r2SCAN+rVV10//rev-vdW-DF2 run on CHCHCCHO* + O* → CHCHCCO* + OH* on Cu(111) (remark: not checked against measurements) finished: ΔEr (each adsorbed species calculated separately) = -0.14 eV
rev-vdW-DF2//r2SCAN+rVV10 run on bare (110) face of molybdenum, reaction Mo(CO)6 → Mo(CO)6* (between the inhibitors) at a full inhibitor layer of C6H6 (bound by C6H6 → C6H5* + ½ H2; 2.6 per nm²), 1.54 nm² supercell (remark: not checked against measurements; the inhibitors move aside, over an unknown barrier) finished: reaction energy to the adsorbed products, relative to the separated reactants = -2.27 eV
RPBE//r2SCAN+rVV10 run on bare (0001) face of ruthenium, reaction Si(nBu)(OH)3 → C4H11O3Si* + H* (by C-H scission; Si(nBu)(OH)3 = butyltrihydroxysilane), 1.01 nm² supercell (remark: not checked against measurements) finished: reaction energy from the separated reactants to the adsorbed products, with the surface annealed = 0.33 eV
optB88-vdW//rev-vdW-DF2 run on HCl* dissociation to Cl* and H* on the Al/Rh-terminated RhAl(110) surface (remark: not checked against measurements) finished: ΔEr (each adsorbed species calculated separately) = -1.45 eV
r2SCAN+rVV10//rev-vdW-DF2 run on the reaction Al(CH3O)I2* → Al(CH3O)I* + I* on Al-terminated Al3Ta(110) (remark: this method puts whole depositions too far uphill) finished: ΔEr (each adsorbed species calculated separately) = 0.53 eV
optB88-vdW//rev-vdW-DF2 run on Al(CH2CHCH2)(CH3)2* → Al(CH3)2* + CH2CHCH2* on Al/Ni-terminated NiAl(110) (remark: this method puts whole depositions too far uphill) finished: ΔEr (each adsorbed species calculated separately) = -0.15 eV
optB88-vdW//rev-vdW-DF2 run on splitting of CHCHCHCCH* into CHCHCH* and CHC* on the RuAl(100) surface with aluminum as the outermost layer (remark: not checked against measurements) finished: ΔEr (each adsorbed species calculated separately) = 0.51 eV
optB88-vdW//rev-vdW-DF2 run on NHNH(a) → 2 NH(a) over the N/Ti-terminated TiN(100) facet (remark: not checked against measurements) finished: ΔEr (each adsorbed species calculated separately) = -0.16 eV
RPBE//rev-vdW-DF2 run on dissociation of SiH2Cl2* into SiH2Cl* and Cl* on the Si-terminated C54 TiSi2(111) surface precovered with 8.8 Br atoms/nm², surface cell area 1.36 nm² (remark: not checked against measurements; the surface itself rearranges; the layer rearranges into a lower form than its reference; an adsorbed state may be short-lived; the layer has a lower arrangement that the search missed; the search may have missed a lower arrangement of the layer; may include a further rebuilding of the surface; the layer is metastable) finished: ΔEr (each adsorbed species calculated separately) = 1.45 eV
rev-vdW-DF2 run on dissociation of adsorbed CCN into adsorbed C2 and N on Rh(211) (remark: not checked against measurements) finished: ΔEr (each adsorbed species calculated separately) = -0.60 eV
rev-vdW-DF2//r2SCAN+rVV10 run on α-cristobalite SiO2(101) with 4.9 single silanols per nm², reaction O-GaMe2* → O-Ga(CH2)* + CH4 (hydrogen transfer between ligands; following O-H* + GaMe3 → O-GaMe2* + CH4; the grafted Ga is bonded to one O and one OH of the surface), 1.63 nm² cell (remark: not checked against measurements; other bonds change too) finished: reaction energy to the separated products = -0.31 eV, surface reaction energy excluding product desorption = -0.44 eV, energy needed to release the adsorbed product into the gas phase = 0.13 eV
rev-vdW-DF2 run on *Ta(NH)Cl4 → *Ta(HCl)NCl3 on ε-TaN(10-11) (N-terminated) (remark: this method puts whole depositions too far uphill; a bond is so stretched that an adsorbate may be little more than its pieces) finished: ΔEr (each adsorbed species calculated separately) = 1.13 eV
rev-vdW-DF2 run on dissociation of Sc(cyclo[CCHCHCHCH])* into Sc* and cyclo[CCHCHCHCH]* on the Al/Sc-terminated Al3Sc(111) surface (remark: this method puts whole depositions too far uphill) finished: ΔEr (each adsorbed species calculated separately) = 1.20 eV
optB88-vdW//rev-vdW-DF2 run on SiF3* → SiF2* + F* on the Ni/Si-terminated NiSi(010) surface (lattice parameters b < a < c) (remark: not checked against measurements) finished: ΔEr (each adsorbed species calculated separately) = -0.27 eV
optB88-vdW//rev-vdW-DF2 run on the reaction iPr-amd* → CH3CH(CH2)NC(CH3)NCH(CH3)CH3* + H* on Al/Co-terminated CoAl(110), iPr-amd: N,N'-diisopropylacetamidinate (remark: not checked against measurements) finished: ΔEr (each adsorbed species calculated separately) = -0.59 eV
r2SCAN+rVV10 run on amorphous TiO2 film surface with an areal OH density of 4.1/nm², reaction O-H* + MoO2Cl2 → O-MoO2Cl* + HCl at a full inhibitor layer of acetylacetone (enol) (bound by Hacac + OH* → C5H7O2* + H2O; 2.0 per nm²), less one molecule per cell,, 1.46 nm² supercell (remark: not checked against measurements; one patch of a glass that a learned potential made) finished: E(separated products) − E(separated reactants) = -0.34 eV